First-principles data

We ran HSE on TeO2 in P6_2 and found that its formation energy is -0.85 eV per atom. Measurements on TeO2 (P41212) find a formation enthalpy of -77.75 kcal/mol (298 K).
When In2Se3 in P31m is calculated with r²SCAN, the formation energy is -0.62 eV per atom. Experiment gives In2Se3 (hexagonal) a formation enthalpy of -343 kJ/mol.
We ran r2SCAN+rVV10 on Sn2SiF8 in C2 and found that its formation energy is -2.93 eV per atom.
When RhAu3Cd4 in P4/mmm is calculated with LDA, the formation energy is -0.16 eV per atom.
We ran r2SCAN+rVV10 on RaPb2As2 in R-3m and found that its formation energy is -0.63 eV per atom.
We ran r2SCAN+rVV10 on Ca2Au2SiAs in P-6m2 and found that its formation energy is -0.83 eV per atom.
When B2 TiTc is calculated with r²SCAN, the formation energy is -0.53 eV per atom.
We ran r2SCAN+rVV10 on Zn3BeTe4 in I-42m and found that its formation energy is -0.51 eV per atom.
We ran r²SCAN on Na2AuSb in Cmcm and found that its formation energy is -0.55 eV per atom.
We ran r²SCAN on YPdH3 in Cmcm and found that its formation energy is -0.61 eV per atom.
We ran r²SCAN on CaPdHg2 in Fm-3m and found that its formation energy is -0.47 eV per atom.
When Cs3OF in R-3 is calculated with r²SCAN, the formation energy is -1.78 eV per atom.
When VO(OH)2 in Ima2 is calculated with r2SCAN+D4, the formation energy is -1.86 eV per atom.
We ran r2SCAN+rVV10 on LaZn2P2 in P-3m1 and found that its formation energy is -0.85 eV per atom.
We ran r2SCAN+rVV10 on SrTa2Cl12 in I-42d (spin-paired calculation) and found that its formation energy is -1.87 eV per atom.
When TiO(SeO4) in Cc is calculated with r2SCAN+rVV10, the formation energy is -1.79 eV per atom.
When YCuSnS3 in Cmcm is calculated with r²SCAN, the formation energy is -1.19 eV per atom.
When NaLiSO4 in I-4 is calculated with r²SCAN, the formation energy is -1.99 eV per atom.
We ran HSE on SrCaPb in Pnma and found that its formation energy is -0.69 eV per atom.
When VO2(ClO2) in Cmc2_1 is calculated with r2SCAN+rVV10, the formation energy is -1.27 eV per atom.
We ran LDA on K12Ti2SiS12 in P-42_1c and found that its formation energy is -1.31 eV per atom.
We ran r2SCAN+rVV10 on RbHS in P21/m and found that its formation energy is -0.92 eV per atom. In experiments on RbHS (R-3m), the formation enthalpy is -62.4 kcal/mol (298 K).
When Cs2Au in I4/mcm is calculated with r²SCAN, the formation energy is -0.21 eV per atom.
We ran r2SCAN+D4 on YAuCl6 in P1 (spin-paired calculation) and found that its formation energy is -1.56 eV per atom.